First-principles data

- Rb6Bi2SC4O16 [Fd-3]: TM near-Fermi-level density of states (DOS, window half-width ≈ 0.4 eV) 0.192 states/eV per atom
- C18H12CuS12 [P-1]: N12 near-Fermi-level density of states (DOS, window half-width ≈ 0.4 eV) 0.144 states/eV per atom
- BeCu2PbTe4 [Fmm2]: hybrid DFT (HSE06) near-Fermi-level density of states (DOS, window half-width ≈ 0.4 eV) 0.220 states/eV per atom
- Zr4HfAlN6 [C2/m], +1% biaxial strain in the (001) plane, other dimensions held: HISS near-Fermi-level density of states (DOS, window half-width ≈ 0.4 eV) 0.194 states/eV per atom
- Nb2MoO6 [P-31m], P-31m order with 33% unlike pairs: optB88-vdW near-Fermi-level density of states (DOS, window half-width ≈ 0.4 eV) 0.400 states/eV per atom
- TaNb3Fe8 [R3m], spins ferromagnetic: DFT (PBEsol) near-Fermi-level density of states (DOS, window half-width ≈ 0.4 eV) 1.331 states/eV per atom, spin polarization near the Fermi level -5.56 %, maximum local spin moment 1.064 Bohr magnetons
- LiMnSbO [Pmma], on the lattice of LiMnAsO: BEEF-vdW near-Fermi-level density of states (DOS, window half-width ≈ 0.4 eV) 0.241 states/eV per atom, maximum local spin moment 2.785 Bohr magnetons
- AlMn [P4/mmm], +2.4% biaxial strain in the (001) plane: WC (remark: not the ground state) near-Fermi-level density of states (DOS, window half-width ≈ 0.4 eV) 1.542 states/eV per atom, maximum local spin moment 1.726 Bohr magnetons; vs measured: unstrained AlMn (τ, P4/mmm): ordered moment 1.94 μB (for Mn)
- BaCaSi4 [P6/mmm]: DFT-LDA near-Fermi-level density of states (DOS, window half-width ≈ 0.4 eV) 0.496 states/eV per atom
- YMn2SnSi [I4mm], +2% uniaxial strain along [110]: DFT (r2SCAN) near-Fermi-level density of states (DOS, window half-width ≈ 0.4 eV) 0.545 states/eV per atom, maximum local spin moment 2.627 Bohr magnetons
- Mg2V3O8 [C2/m]: DFT (PBEsol) near-Fermi-level density of states (DOS, window half-width ≈ 0.4 eV) 0.379 states/eV per atom, spin polarization near the Fermi level 48.04 %, maximum local spin moment 0.800 Bohr magnetons
- FeIr3 [Pm-3m]: PBEsol+SOC near-Fermi-level density of states (DOS, window half-width ≈ 0.4 eV) 1.082 states/eV per atom, maximum local spin moment 2.252 Bohr magnetons, largest orbital moment magnitude on any atom 0.085 Bohr magnetons
- La2SbSe [Imma]: v2-sregTM near-Fermi-level density of states (DOS, window half-width ≈ 0.4 eV) 0.443 states/eV per atom
- WTiCrC3 [P3m1]: r2SCAN-L near-Fermi-level density of states (DOS, window half-width ≈ 0.4 eV) 0.525 states/eV per atom, spin polarization near the Fermi level 18.62 %, maximum local spin moment 0.397 Bohr magnetons
- W2Mo2NbCrC6 [Cm], -3.6% biaxial strain in the (001) plane: LAK near-Fermi-level density of states (DOS, window half-width ≈ 0.4 eV) 0.299 states/eV per atom
- Sc4TiMnCu6 [P-3m1]: DFT (r2SCAN) near-Fermi-level density of states (DOS, window half-width ≈ 0.4 eV) 0.873 states/eV per atom, spin polarization near the Fermi level -7.28 %, maximum local spin moment 3.704 Bohr magnetons
- PdIn2 [I4/mcm]: hybrid DFT (HSE06) near-Fermi-level density of states (DOS, window half-width ≈ 0.4 eV) 0.326 states/eV per atom, maximum zone-centre phonon frequency ω_max of the modelled cell 192.1 1/cm
- HfAlNbN3 [P-3m1], P-3m1 order with 33% unlike pairs: DFT (r2SCAN) near-Fermi-level density of states (DOS, window half-width ≈ 0.4 eV) 0.246 states/eV per atom, energy per atom referenced to the P3m1 atomic arrangement 18.03 meV per atom
- U2RhTl8 [P4/mmm]: OFR2 near-Fermi-level density of states (DOS, window half-width ≈ 0.4 eV) 1.036 states/eV per atom, spin polarization near the Fermi level 48.42 %, maximum local spin moment 2.141 Bohr magnetons
- La3TiSb5 [P63/mcm], -3% uniaxial strain along [11-20], other dimensions held: DFT (PBEsol) (remark: doubtful) near-Fermi-level density of states (DOS, window half-width ≈ 0.4 eV) 0.444 states/eV per atom, E_strained − E_unstrained 9.553 meV per atom
- NaCuNiSe2 [Cm]: SOGGA11 near-Fermi-level density of states (DOS, window half-width ≈ 0.4 eV) 0.823 states/eV per atom
- HfZr2TiN4 [Pmm2]: DFT (PBEsol) near-Fermi-level density of states (DOS, window half-width ≈ 0.4 eV) 0.353 states/eV per atom, energy per atom referenced to the Pmmm atomic arrangement -9.641 meV per atom
- Ge3Bi2Te6 [R3m], +1.5% uniaxial strain along [11-20], other dimensions held: rev-vdW-DF2 near-Fermi-level density of states (DOS, window half-width ≈ 0.4 eV) 0.219 states/eV per atom
- InAlBAs3 [P3m1], P3m1 order with 50% unlike pairs: DFT-LDA near-Fermi-level density of states (DOS, window half-width ≈ 0.4 eV) 0.062 states/eV per atom
- Ba4WSnO8 [P4/mmm]: DFT (PBEsol) near-Fermi-level density of states (DOS, window half-width ≈ 0.4 eV) 0.221 states/eV per atom
- In4GaAlN3As3 [Cm], at 15 GPa: hybrid DFT (HSE06) (remark: doubtful: the cell's symmetry or starting geometry may have kept it from a lower structure) near-Fermi-level density of states (DOS, window half-width ≈ 0.4 eV) 0.094 states/eV per atom
- Hf4CN2 [P1], P1 order with 75% unlike pairs: optPBE-vdW near-Fermi-level density of states (DOS, window half-width ≈ 0.4 eV) 0.297 states/eV per atom
- CrRu2MgZn [Pmmn], +2.25% biaxial strain in the (100) plane, other dimensions held: hybrid DFT (HSE06) near-Fermi-level density of states (DOS, window half-width ≈ 0.4 eV) 0.306 states/eV per atom, E_strained − E_unstrained 11.44 meV per atom, avg. in-plane stress (+ = tension) 5.525 GPa
- Hf6Co4Cu5Au [Amm2], -0.8% uniaxial strain along [001]: r2SCAN+rVV10 near-Fermi-level density of states (DOS, window half-width ≈ 0.4 eV) 0.686 states/eV per atom, E_strained − E_unstrained 0.547 meV per atom, uniaxial stress (tension positive) -1.170 GPa
- Hf6PtSn [P3]: DFT (PBEsol) near-Fermi-level density of states (DOS, window half-width ≈ 0.4 eV) 0.825 states/eV per atom, energy per atom referenced to the Pm-3 atomic arrangement -31.32 meV per atom
- TiMo3Se6Te2 [Imm2], at 4 GPa: TASK near-Fermi-level density of states (DOS, window half-width ≈ 0.4 eV) 0.368 states/eV per atom
- MnAu [P4/mmm], on the lattice of MnPd: DFT-LDA near-Fermi-level density of states (DOS, window half-width ≈ 0.4 eV) 0.879 states/eV per atom, maximum local spin moment 3.055 Bohr magnetons, magnetocrystalline anisotropy K per atom (K > 0 for an easy axis) -0.838 meV per atom, magnetocrystalline anisotropy energy density (positive for an easy axis) -10.13 MJ/m³, local orbital moment on the most magnetic species 0.045 Bohr magnetons; vs measured: unstrained MnAu (CsCl type, tetragonally distorted at room temperature, P4/mmm): ordered moment 4.6 μB (for Mn, extrapolated to 0 K)